First-principles data

Formula & Space group & Functional & Electronic DOS at the Fermi energy [per eV per atom] \\
\hline
tetragonal Yb$_5$Ir$_3$ & P4/ncc, tetragonal & r²SCAN & 2.55 \\
hexagonal Nb$_2$Cu$_3$Zn & P6$_3$/mmc, hexagonal & r²SCAN & 0.73 \\
orthorhombic Sc$_2$Ir$_5$Ge & Pbam, orthorhombic & r²SCAN & 0.25 \\
UOS & P4/nmm & r²SCAN & 0.035 \\
tetragonal TaAu$_2$Zn & P4/mmm, tetragonal & r²SCAN & 0.62 \\
tetragonal SrMgAgGe$_2$ & I-4m2, tetragonal & r²SCAN & 0.22 \\
orthorhombic YPtAl$_2$ & Cmcm, orthorhombic & r²SCAN & 0.33 \\
tetragonal Mg$_5$Pd$_4$Cu & P4/mmm, tetragonal & r²SCAN & 0.36 \\
tetragonal Ca$_2$Ag$_5$Ga$_2$ & P4/mmm, tetragonal & r²SCAN & 0.45 \\
triclinic ScMg$_2$In$_3$ & P-1, triclinic & r²SCAN & 0.48 \\
tetragonal Rh$_2$PdIn$_3$ & P4/mmm, tetragonal & r²SCAN & 0.41 \\
orthorhombic Ni$_2$PtCu & Cmmm, orthorhombic & r²SCAN & 0.85 \\
tetragonal LaMnRuC$_2$ & I-4m2, tetragonal & r²SCAN & 0.44 \\
rhombohedral Y$_2$Ni$_{15}$Ga$_2$ & R-3m, rhombohedral & r²SCAN & 0.85 \\
WMnP & P21/m & r²SCAN & 0.61 \\
orthorhombic TiSb & Cmcm, orthorhombic & r²SCAN & 0.57 \\